First-principles data

Within r²SCAN, BaSbF$_{5}$ in No. 57 is found to have a B/G ratio of 1.68, a longitudinal sound velocity of 3.35 km s⁻¹, a v$_{t}$ of 1.93 km s⁻¹, an average speed of sound of 2.14 km s⁻¹, a θ$_{Debye}$ of 246 K and a lower limit of lattice thermal conductivity of 0.59 W/m·K. Within r²SCAN, HfZr$_{2}$Pd$_{4}$As$_{4}$ in No. 6 (remark: metallic, and in good metals electrons carry most of the heat) is found to have a B/G ratio of 2.41, a longitudinal sound velocity of 4.81 km s⁻¹, a v$_{t}$ of 2.49 km s⁻¹, an average speed of sound of 2.78 km s⁻¹, a θ$_{Debye}$ of 315 K and a lower limit of lattice thermal conductivity of 0.79 W/m·K. Within r²SCAN, Sc$_{4}$Rh$_{2}$CuZn in No. 166 (remark: metallic, and in good metals electrons carry most of the heat) is found to have a B/G ratio of 2.83, a longitudinal sound velocity of 5.23 km s⁻¹, a v$_{t}$ of 2.56 km s⁻¹, an average speed of sound of 2.88 km s⁻¹, a θ$_{Debye}$ of 333 K and a lower limit of lattice thermal conductivity of 0.87 W/m·K. Ba$_{2}$TmInSe$_{5}$ in No. 36 was studied in r2SCAN+rVV10, where its B/G ratio equals 1.74, its longitudinal sound velocity equals 3.48 km s⁻¹, its v$_{t}$ equals 1.99 km s⁻¹, its average speed of sound equals 2.21 km s⁻¹, its θ$_{Debye}$ equals 213 K and its lower limit of lattice thermal conductivity equals 0.44 W/m·K. NaPbB$_{5}$O$_{9}$ in No. 14 was studied in r²SCAN, where its B/G ratio equals 1.35, its longitudinal sound velocity equals 4.21 km s⁻¹, its v$_{t}$ equals 2.57 km s⁻¹, its average speed of sound equals 2.84 km s⁻¹, its θ$_{Debye}$ equals 379 K and its lower limit of lattice thermal conductivity equals 1.0 W/m·K. Within r2SCAN+rVV10, C$_{13}$H$_{14}$BrN$_{3}$O$_{2}$ in No. 2 is found to have a B/G ratio of 2.55, a longitudinal sound velocity of 3.64 km s⁻¹, a v$_{t}$ of 1.85 km s⁻¹, an average speed of sound of 2.07 km s⁻¹, a θ$_{Debye}$ of 288 K and a lower limit of lattice thermal conductivity of 0.89 W/m·K. NaAlI$_{4}$ (sodium aluminum iodide) in No. 62 was studied in r2SCAN+rVV10, where its B/G ratio equals 2.02, its longitudinal sound velocity equals 2.14 km s⁻¹, its v$_{t}$ equals 1.17 km s⁻¹, its average speed of sound equals 1.30 km s⁻¹, its θ$_{Debye}$ equals 114 K and its lower limit of lattice thermal conductivity equals 0.21 W/m·K. Within r²SCAN, Ca$_{2}$PtO$_{4}$ in No. 65 is found to have a B/G ratio of 1.96, a longitudinal sound velocity of 5.66 km s⁻¹, a v$_{t}$ of 3.12 km s⁻¹, an average speed of sound of 3.48 km s⁻¹, a θ$_{Debye}$ of 426 K and a lower limit of lattice thermal conductivity of 1.1 W/m·K.